First-principles data

Formula; Symmetry; Functional; HSE06 birefringence at 248 nm (if below the direct band gap); n at 248 nm (HSE06, for ħω < direct E_g)
monoclinic zirconia; #14; HSE06 with independent particles, at 248 nm; 0.149; 2.38